DFT results

crystal  theory  remark  result
In-Ge-Si-Sn-O glass (cation ratio In:Ge:Si:Sn = 44:24:19:13)  r2SCAN+rVV10  a learned potential made the glass  density ρ 5.487 g/cc; modulus of elasticity in tension 95.9 GPa; mean cationic coordination number ⟨CN⟩ 5.16; average bond length 1.994 Å; energy of formation -2.00 eV/atom
Si35.1Ca8.2O13N43.6 glass  r2SCAN+rVV10  a learned potential made the glass  density ρ 2.958 g/cc; modulus of elasticity in tension 175 GPa; mean cationic coordination number ⟨CN⟩ 4.45; average bond length 1.943 Å; energy of formation -1.58 eV/atom
a-La0.89Hf0.11O0.877N0.452  r2SCAN+rVV10  a learned potential made the glass  density ρ 6.427 g/cc; modulus of elasticity in tension 74.4 GPa; mean cationic coordination number ⟨CN⟩ 5.64; average bond length 2.425 Å; energy of formation -2.86 eV/atom
amorphous Al59Ge27Si14 oxide  r2SCAN+rVV10  a learned potential made the glass  density ρ 3.487 g/cc; modulus of elasticity in tension 124 GPa; mean cationic coordination number ⟨CN⟩ 4.59; average bond length 1.791 Å; energy of formation -2.71 eV/atom
Si-Al-O glass (cation ratio Si:Al = 68:32)  r2SCAN+rVV10  a learned potential made the glass  density ρ 2.326 g/cc; modulus of elasticity in tension 75.3 GPa; mean cationic coordination number ⟨CN⟩ 4.03; average bond length 1.665 Å; energy of formation -2.99 eV/atom
amorphous Ba40Hf30Zr30 oxide  r2SCAN+rVV10  a learned potential made the glass  density ρ 6.330 g/cc; modulus of elasticity in tension 79.4 GPa; mean cationic coordination number ⟨CN⟩ 6.34; average bond length 2.397 Å; energy of formation -3.52 eV/atom
amorphous Bi57Nb25Ga13Al5 oxide  r2SCAN+rVV10  a learned potential made the glass  density ρ 6.817 g/cc; modulus of elasticity in tension 53.5 GPa; mean cationic coordination number ⟨CN⟩ 5.13; average bond length 2.133 Å; energy of formation -1.98 eV/atom
phosphorus-selenium glass (11 at.% P and 89 at.% Se)  r2SCAN+rVV10  a learned potential made the glass  density ρ 4.030 g/cc; modulus of elasticity in tension 12.7 GPa; average coordination number 2.12; average bond length 2.333 Å; energy of formation 0.0679 eV/atom
Mg-Al-Si-Na-O glass (cation ratio Mg:Al:Si:Na = 38:31:20:11)  r2SCAN+rVV10  a learned potential made the glass  density ρ 2.790 g/cc; modulus of elasticity in tension 99.3 GPa; mean cationic coordination number ⟨CN⟩ 4.50; average bond length 1.932 Å; energy of formation -2.99 eV/atom
amorphous Ni60P25B15  r²SCAN  a learned potential made the glass  density ρ 6.886 g/cc; average coordination number 10.1; average bond length 2.356 Å; energy of formation -0.298 eV/atom
glassy nickel-tungsten-molybdenum (67 at.% Ni, 27 at.% W and 6 at.% Mo)  r²SCAN  a learned potential made the glass  density ρ 12.78 g/cc; average coordination number 12.2; average bond length 2.586 Å; energy of formation 0.136 eV/atom
ITZO glass (In:Zn:Sn = 61:28:11)  r2SCAN+rVV10  a learned potential made the glass  density ρ 6.601 g/cc; modulus of elasticity in tension 109 GPa; mean cationic coordination number ⟨CN⟩ 5.33; average bond length 2.115 Å; energy of formation -1.72 eV/atom